[r²SCAN] Cu6GaIn4LuO12 (P-31m, No. 162): density = 6.63 g/cm3, energy above the lowest-energy combination of other phases = 51 meV atom⁻¹, cohesive energy E_c = 4.63 eV atom⁻¹
[HSE06+D3] Mg3SnGe2S6 (P-3m1): theoretical VBM–CBM gap = 0.20 eV
[PBE0] Ca4ZrTi3Si4O20 (P-1): theoretical band gap with SOC = 5.69 eV, density = 3.64 g/cm3
[G0W0@r2SCAN] Ba2NNb5O11V3 (Amm2, No. 38): G0W0/r2SCAN relative band narrowing at E_F = -3 %, G0W0 occupied bandwidth (r2SCAN starting point) = 8.23 eV, quasiparticle renormalization factor Z at E_F from G₀W₀ on top of r²SCAN = 0.64
[phonons at Γ and the response to a field (r2SCAN)] Cu3GaHgSiTe8Zn2 (P2, No. 3): static relative permittivity supplied to AMSET = 13.9, effective polar optical phonon energy = 16 meV
[HSE] LaAlN2 (C2/c): magnetization M = 0.00 μ_B/atom
[r²SCAN] Fe2O4Sr (P21/c, No. 14): magnetization M = 0.00 μ_B/atom
[r²SCAN] ZrRhSn (F-43m): E_form = -0.79 eV atom⁻¹
[r²SCAN] FMoO5V (P21, No. 4): density = 3.98 g/cm3, energy above the lowest-energy combination of other phases = 32 meV atom⁻¹, cohesive energy E_c = 5.50 eV atom⁻¹
[r²SCAN] Nb3O6Y (11-20) (P6322, No. 182): surface energy σ = 1.83 J/m2
[r²SCAN] As2GeMg (010) (Pna21, No. 33): surface energy σ = 0.56 J/m2
[GGA-PBEsol] AlCaGa3N6Th (P1, No. 1): static relative permittivity = 17.2
[r²SCAN] AlGaTe4Tl2 (I-42m, No. 121): E_form = -0.51 eV atom⁻¹
[r²SCAN] AgLuMg4S6 (Fddd, No. 70): elastic modulus (E) = 115 GPa
[r²SCAN] ScSiSe (P4/nmm), spin-orbit: if heavy: phonon-limited resistivity at 300 K along the most conductive direction (r2SCAN, with any spin-orbit correction) = 16.79 μΩ cm, ρ_max/ρ_min over directions (r2SCAN, SOC-corrected where applicable) = 9.91, r2SCAN Ziman electron-phonon resistivity at 77 K, SOC-corrected where applicable = 2.55 μΩ cm, relative increase in electron-phonon resistivity with temperature at 300 K in r²SCAN (spin-orbit correction included, if any) = 0.387 % per K, Drude relaxation time at 300 K (r2SCAN, with any spin-orbit correction) = 7.9 fs, ω_p (r2SCAN + SOC correction, if any) = 5.07 eV
[r²SCAN] Ge4Hf4O20PbSr3 (P2, No. 3): magnetization M = 0.00 μ_B/atom